crystal; symmetry; system; method; remark; defect formation energy [eV]
Hf7ZrCN7; P1; neutral N vacancy (site 6 of 7), 32-atom cell, from the pure elements; PET-OMat-S (machine-learned potential); -; 3.30
In2AlSb3; P3m1; neutral native Al interstitial, 24-site supercell, all Δμ = 0 relative to the elemental phases; r2SCAN+D4; doubtful: it includes the strain energy of another functional's geometry; 2.18
wurtzite AlN; P63mc; neutral native N interstitial, 36-atom host supercell, Al-rich regime; DFT-PBE; -; 7.66
BaCdAlSi2; P3m1; neutral Si vacancy (next to 1 Al and 3 Cd), 30-atom cell, from the pure elements; SevenNet-l3i5 (machine-learned potential); -; -0.13
ordered Sn0.5Ge0.5O2; Cmmm; neutral F in an interstitial position, 24-site supercell, all Δμ = 0 relative to the elemental phases; DFT-PBEsol; -; 1.41
ordered Mo0.75W0.25S1.25Se0.75; P3m1; neutral W-on-Mo antisite (site 3 of 3), 36-site supercell, all Δμ = 0 relative to the elemental phases; PET-OMat-S+D3(BJ) (machine-learned potential); -; 0.30
alpha-GeTe; -; neutral Te-site vacancy, 32-atom host supercell, Ge-rich regime; DFT-PBEsol; doubtful: it includes the strain energy of another functional's geometry; 2.42
ScAl3O6; Cm; neutral O-site vacancy (next to 2 Al and 1 Sc), 30-site supercell, all Δμ = 0 relative to the elemental phases; SevenNet-0 (machine-learned potential); -; 7.10
NbMoS4; P-6m2; neutral S vacancy (next to 3 Nb), 24-atom cell, from the pure elements; DFT-PBE; doubtful: it includes the strain energy of another functional's geometry; 2.27
Sb2SeTe2; P1; neutral Te-site vacancy (site 1 of 4), 30-site supercell, all Δμ = 0 relative to the elemental phases; r2SCAN+D3(BJ); -; 1.43
BeZnSe2; R3m; neutral Zn vacancy, 28-atom cell, from the pure elements; DFT-PBEsol; -; 2.91
SiO2; P6322; neutral Si-site vacancy, 36-atom host supercell, O-rich regime; DFT-PBE; -; 7.73
AlB2-type HfB2; P6/mmm; neutral Hf-site vacancy, 24-atom host supercell, B-rich regime; SevenNet-l3i5 (machine-learned potential); -; 1.11
B3N2P; P3m1; neutral B-site vacancy (next to 4 N), 24-site supercell, all Δμ = 0 relative to the elemental phases; DFT-r2SCAN; -; 3.11
ordered WGe0.75Si1.25; Cm; neutral H in an interstitial position, 36-site supercell, all Δμ = 0 relative to the elemental phases; DFT-PBE; doubtful: it includes the strain energy of another functional's geometry; 1.40
Cu2ScAlO4; P2/m; neutral Sc-on-Cu antisite (6-fold site), 32-site supercell, all Δμ = 0 relative to the elemental phases; DFT-PBEsol; -; -1.14
MgZn4O5; R-3m; neutral Mg vacancy, 40-atom cell, from the pure elements; optB88-vdW; doubtful: it includes the strain energy of another functional's geometry; 7.54
B6P; R-3m; neutral B vacancy (next to 6 B), 28-atom cell, P-rich; DFT-r2SCAN; -; 4.73
ordered Mg0.5Zn0.5O; R3m; neutral Zn-on-Mg antisite, +3% biaxial strain in the (0001) plane (cubic {111}), 28-atom supercell, referenced to the pure elements; AM05; doubtful: it includes the strain energy of another functional's geometry; 2.25
TiAl2; I41/amd; neutral C interstitial, 24-atom cell, Al-rich; DFT (LDA); doubtful: it includes the strain energy of another functional's geometry; -0.01
Mg3As2; P42/nmc; neutral Mg-site vacancy (site 3 of 3), 40-atom host supercell, Mg-rich regime; AM05; doubtful: it includes the strain energy of another functional's geometry; 3.22
CeOS; P3m1; neutral O vacancy (site 2 of 3), 36-atom cell, from the pure elements; DFT-PBEsol; -; 4.77
TiTaW; Imma; neutral W-on-Ta antisite, 36-site supercell, all Δμ = 0 relative to the elemental phases; DFT-PBEsol; -; 0.43
Li2IrIn; F-43m; neutral Ir vacancy, 32-atom cell, from the pure elements; PET-OMAD-S (machine-learned potential); -; 0.19